Simulation summary

(3-aminopropyl)triethoxysilane adsorbed on amorphous SiO2 with 4.1 F per nm², undissociated, 0.69 molecules/nm² by r2SCAN+rVV10 (remark: one small patch, and a learned potential made the glass; the surface is metastable, as it has a lower form) → sum of the net atomic Bader charges over the adsorbate 0.10 e, ΔE_vac on adsorption -0.94 eV
180°-twisted (antiparallel) ZrSe2 bilayer whose stacking slides from AbC AcB to AbC BaC, layers pressed together at 8 GPa, registry given from bottom to top, anions as capital letters by r2SCAN+rVV10 (remark: not checked against measurements) → monolayer (1L) 2D stiffness C11 72.7 N/m, monolayer (1L) 2D stiffness C12 13.8 N/m
wurtzite BeO (space group P6_3mc, no. 186), H atom occupying an O lattice site (H_O), 1×10²⁰ cm⁻³ of defects in the +1 charge state, neglecting phonon-carrier scattering by PBEsol (partly with r2SCAN force constants) + T-matrix and Boltzmann transport (remark: the same calculation in r2SCAN missed its lab check on dopants that give free carriers; the defect's scattering is probably a little low) → average phonon-defect scattering rate at 3 THz due to force-constant changes only 0.66 ns⁻¹, average phonon-defect scattering rate at 4 THz due to force-constant changes only 2.9 ns⁻¹, average phonon-defect scattering rate at 6 THz due to force-constant changes only 40 ns⁻¹, average phonon-defect scattering rate at 8 THz due to force-constant changes only 80 ns⁻¹, average phonon-defect scattering rate at 12 THz due to force-constant changes only 79 ns⁻¹, average phonon-defect scattering rate at 16 THz due to force-constant changes only 77 ns⁻¹
bare Co(0001), acetylacetone (enol) adsorbed, 0.84 nm² cell by RPBE//r2SCAN+rVV10 (remark: not checked against measurements) → molecular adsorption energy, E(surface + molecule) − E(surface) − E(molecule) 0.82 eV
parallel bilayer of BN midway between Ab Bc and Ab Ca stacking, layers pressed together at 8 GPa, registry given from bottom to top, anions as capital letters by rev-vdW-DF2 (remark: not checked against measurements; sensitive to the choice of valence shells) → energy (enthalpy) relative to Ab Bc stacking 13.35 meV per unit cell, interlayer distance between facing atomic planes 2.926 Å
gaseous MoCp(NO), name: (cyclopentadienyl)(nitrosyl)molybdenum by B2GP-PLYP-D3(BJ)//ωB97X-D3(BJ) (remark: not checked against measurements; spin-contaminated) → anion vertical detachment energy 1.70 eV
SiH3N(C(CH3)(NCH3))(CH3) adsorbed on Si-terminated MnP-type RhSi(011) (axes b < a < c) by r2SCAN+rVV10//rev-vdW-DF2 (remark: the same calculation in rev-vdW-DF2 missed its lab check on binding energies; some starts fell apart, so it may be short-lived) → harmonic free energy of adsorption at 10 Pa and 200 °C -0.38 eV, harmonic free energy of adsorption at 10 Pa and 300 °C -0.08 eV, harmonic free energy of adsorption at 10 Pa and 400 °C 0.21 eV
an isolated pair of neutral Se and Pt atoms, lowest electronic state found, relative to the separate atoms by scalar-relativistic PBE0 (remark: not checked against measurements) → pair potential V(r) at r = 0.8 Å 553.4 eV, pair potential V(r) at r = 0.9 Å 340.8 eV, pair potential V(r) at r = 1 Å 211.6 eV
Si-I, Ru interstitial defect (Ru_i), charge -1, spin 1/2, about D2d symmetry, nucleus: Si with 4 Si at 2.35 to 2.36 Å, 5.94 Å from the atom with the most spin, mean of 4 alike by HSE06 hybrid DFT → atomic spin population (Voronoi partitioning) -0.003 electrons, PAW-sphere s spin population of the atom -0.001 electrons
Al7BN8 (space group Cm, no. 8), Ta atom occupying a B lattice site (Ta_B), alloy with ordered site occupancies by r2SCAN with HSE06 band edges (remark: spin-orbit coupling matters here, and is left out; less sure for a partly filled d or f shell; the host's gap may be too narrow) → (+2/+1) double donor level above the valence band 3.13 eV, (+2/+1) double donor level below the conduction band 1.96 eV, (+1/0) donor level above the valence band 3.73 eV, (+1/0) donor level below the conduction band 1.35 eV
non-crystalline InGaZnO4, O atom (bonded to 1 In, 1 Ga and 1 Zn; to 1 In, 1 Ga and 2 Zn without the defect; 3.11 Å from the defect) at interstitial H (charge -1; as a hydroxyl; nearest metals Zn at 2.2 Å, Zn at 2.4 Å, In at 2.8 Å, Ga at 2.9 Å and Zn at 3.1 Å) by r2SCAN meta-GGA (remark: such values missed their lab check; a learned potential made the glass; metals trap two of the electrons, and in HSE06 such forms are almost never as stable as charge +1; includes a lasting rearrangement of the glass) → ¹⁷O quadrupolar coupling constant C_Q 4.93 MHz, asymmetry parameter η of the electric field gradient tensor 0.76
clean Al(100) surface after uptake of 0.8 O atoms/nm², reaction O(g) → O(surface), 1.27 nm² slab cell by RPBE//r2SCAN+rVV10 (remark: r2SCAN+rVV10 missed its lab check; a rebuilt layer, which a real surface needn't reach) → mean ΔE_rxn from zero up to this coverage -6.59 eV
reaction Mo((CH3)3CN)2(CH3NCH2)(N(CH3)2)* → Mo((CH3)3CN)2(N(CH3)2)* + CH3NCH2* on Mo(111) by harmonic transition-state theory on r2SCAN+rVV10//rev-vdW-DF2 (remark: the same calculation in rev-vdW-DF2 missed its lab check on barriers; the barrier may be too low, as DFT didn't follow the whole path) → log10 of the forward rate coefficient in s⁻¹ at 200 °C 11.0, log10 of the forward rate coefficient in s⁻¹ at 300 °C 11.3, log10 of the forward rate coefficient in s⁻¹ at 400 °C 11.4, log10 of the backward rate constant in site⁻¹ s⁻¹ at 300 °C and unit coverages -0.6
monoclinic HfO2 (space group P2_1/c, no. 14), Ni atom occupying a Hf lattice site (Ni_Hf), charge -2, spin 1, about C1 symmetry, nucleus: Hf with 7 O at 1.97 to 2.28 Å, 3.78 Å from the atom with the most spin by r2SCAN on HSE06 geometries (remark: hardly checked against measurements for such a metal; the isotropic part lacks core polarization) → Hf-177 isotropic HFCC 7.20 MHz, ¹⁷⁷Hf anisotropic hyperfine parameter b (A∥ = a + 2b) 0.39 MHz
the transition state of the gas-phase silylation TiBr4 + Si2H6 → Ti(SiH3)Br3 + SiH3Br, singlet path by ωB97X-D3(BJ) → modulus of the imaginary frequency ω‡ 210 cm⁻¹, titanium–hydrogen interatomic distance for the additional bond joining the reactants 2.15 Å, MBO(Ti–H) for the additional bond between reactants 1 and 2 0.20, titanium–silicon interatomic distance for the additional bond joining the reactants 2.90 Å, MBO(Ti–Si) for the additional bond between reactants 1 and 2 0.26, Σq_Hirshfeld (atoms of reactant 1) -0.09 e
InAs (space group F-43m, no. 216), carbon replacing arsenic at the intrinsic stacking fault on the (111) plane, q = -1, with respect to the same defect in the bulk on the polar fault's low-energy side by HSE06 on r2SCAN geometries (VASP) (remark: not checked against measurements; uncertain by about 0.005 eV from the potential step across the fault) → site energy E_site in hexagonal (ABA) stacking at a distance of 0.4 Å from the central plane of the fault in the anion-face direction 0.033 eV, segregation energy in a hexagonally stacked layer 3.1 Å from the fault centre towards the cation face 0.039 eV, relative energy of the site in a cubic-stacked layer 4.0 Å from the fault centre towards the anion-terminated face 0.007 eV